Computed values

Q: What does r2SCAN shifted to the HSE06 gap+SOC give for PbTe in P63/mmc?
A: The refractive index n (λ → ∞) is 4.05, the high-frequency dielectric constant is 16.4, the index of refraction at 589 nm is 2.99, the long-wavelength Δn is 1.301, the refractive-index anisotropy at 589 nm is 0.346 and the direct absorption edge (α = 1 μm⁻¹) is 0.63 eV.
When PbTe (Fm-3m) is measured, the refractive index is 5.5 (infrared). When PbTe (NaCl type, Fm-3m) is measured, the electronic permittivity is 32.8 (300 K).

Q: What does r2SCAN+rVV10 shifted to the HSE06 gap give for monoclinic CsRbNpS3 in C2/c, No. 15?
A: The refractive index n (λ → ∞) is 2.03, the high-frequency dielectric constant is 4.11, the index of refraction at 589 nm is 2.23, the long-wavelength Δn is 0.278, the refractive-index anisotropy at 589 nm is 0.584 and the direct absorption edge (α = 1 μm⁻¹) is 2.35 eV.

Q: What does r2SCAN shifted to the HSE06 gap give for orthorhombic Tl2CuCl3F in Cmmm, No. 65?
A: The refractive index n (λ → ∞) is 2.04, the high-frequency dielectric constant is 4.15, the index of refraction at 589 nm is 2.12, the long-wavelength Δn is 0.162, the refractive-index anisotropy at 589 nm is 0.209 and the direct absorption edge (α = 1 μm⁻¹) is 2.71 eV.

Task: estimate the r2SCAN shifted to the HSE06 gap result for monoclinic CsBa2PuO6 in P21/c, No. 14.
Answer: refractive index n (λ → ∞) 2.01, high-frequency dielectric constant 4.04, index of refraction at 589 nm 2.09, long-wavelength Δn 0.032, refractive-index anisotropy at 589 nm 0.031 and Abbe coefficient 16

Q: What does r2SCAN+U shifted to the HSE06 gap give for monoclinic Na2CoV2O4F6·2H2O in P21/c, No. 14?
A: The refractive index n (λ → ∞) is 1.79, the high-frequency dielectric constant is 3.20, the index of refraction at 589 nm is 1.85, the long-wavelength Δn is 0.337, the refractive-index anisotropy at 589 nm is 0.399 and the Abbe coefficient is 17.

Task: estimate the r2SCAN shifted to the HSE06 gap+SOC result for monoclinic Cs3Bi2ScS6 in C2/m, No. 12.
Answer: refractive index n (λ → ∞) 2.69, high-frequency dielectric constant 7.22, index of refraction at 589 nm 3.17, long-wavelength Δn 0.284, refractive-index anisotropy at 589 nm 0.575 and direct absorption edge (α = 1 μm⁻¹) 2.28 eV

Q: What does r2SCAN shifted to the HSE06 gap give for monoclinic NaLi3Zr2S6 in C2/m, No. 12?
A: The refractive index n (λ → ∞) is 2.51, the high-frequency dielectric constant is 6.29, the index of refraction at 589 nm is 2.75, the long-wavelength Δn is 0.188, the refractive-index anisotropy at 589 nm is 0.318 and the direct absorption edge (α = 1 μm⁻¹) is 2.40 eV.

Q: What does r2SCAN+rVV10 shifted to the HSE06 gap give for SrPbSe2 in P4/mmm?
A: The refractive index n (λ → ∞) is 3.14, the high-frequency dielectric constant is 9.89, the index of refraction at 589 nm is 4.05, the long-wavelength Δn is 0.057, the refractive-index anisotropy at 589 nm is 0.088 and the direct absorption edge (α = 1 μm⁻¹) is 1.47 eV.

Q: What does r2SCAN+U shifted to the HSE06 gap give for triclinic Li3MgNi3O8 in P1, No. 1?
A: The refractive index n (λ → ∞) is 2.46, the high-frequency dielectric constant is 6.06, the index of refraction at 589 nm is 2.74, the long-wavelength Δn is 0.345, the refractive-index anisotropy at 589 nm is 0.425 and the direct absorption edge (α = 1 μm⁻¹) is 2.20 eV.

Task: estimate the r2SCAN+rVV10 shifted to the HSE06 gap result for trigonal KTbMgBr6 in P-31c, No. 163.
Answer: refractive index n (λ → ∞) 1.77, high-frequency dielectric constant 3.12, index of refraction at 589 nm 1.80, long-wavelength Δn 0.020, refractive-index anisotropy at 589 nm 0.023 and Abbe coefficient 32

Q: What does r2SCAN+rVV10 shifted to the HSE06 gap give for triclinic RbTeS3 in P-1, No. 2?
A: The refractive index n (λ → ∞) is 2.51, the high-frequency dielectric constant is 6.32, the index of refraction at 589 nm is 2.81, the long-wavelength Δn is 0.559, the refractive-index anisotropy at 589 nm is 0.850 and the direct absorption edge (α = 1 μm⁻¹) is 2.50 eV.

Task: estimate the r2SCAN shifted to the HSE06 gap result for orthorhombic Sr2GaAlS5 in Cmc21, No. 36.
Answer: refractive index n (λ → ∞) 2.28, high-frequency dielectric constant 5.18, index of refraction at 589 nm 2.37, long-wavelength Δn 0.056, refractive-index anisotropy at 589 nm 0.071 and Abbe coefficient 19

Q: What does r2SCAN+rVV10 shifted to the HSE06 gap give for triclinic CrPSe4 in P-1, No. 2?
A: The refractive index n (λ → ∞) is 2.78, the high-frequency dielectric constant is 7.73, the index of refraction at 589 nm is 3.34, the long-wavelength Δn is 0.653, the refractive-index anisotropy at 589 nm is 1.150 and the direct absorption edge (α = 1 μm⁻¹) is 1.76 eV.

Task: estimate the r2SCAN shifted to the HSE06 gap result for Rh(Se2O5)(SeO4) in Cc.
Answer: refractive index n (λ → ∞) 2.34, high-frequency dielectric constant 5.46, index of refraction at 589 nm 1.91, long-wavelength Δn 0.161, refractive-index anisotropy at 589 nm 0.217 and direct absorption edge (α = 1 μm⁻¹) 1.46 eV

Task: estimate the r2SCAN shifted to the HSE06 gap result for orthorhombic Ca2MnAs2 in Cmc21, No. 36.
Answer: refractive index n (λ → ∞) 2.90, high-frequency dielectric constant 8.42, index of refraction at 589 nm 3.59, long-wavelength Δn 0.048, refractive-index anisotropy at 589 nm 0.140 and direct absorption edge (α = 1 μm⁻¹) 2.13 eV

Task: estimate the r2SCAN shifted to the HSE06 gap result for monoclinic Li3GaF6 in C2/c, No. 15.
Answer: refractive index n (λ → ∞) 1.40, high-frequency dielectric constant 1.96, index of refraction at 589 nm 1.40, long-wavelength Δn 0.007, refractive-index anisotropy at 589 nm 0.007 and Abbe coefficient 110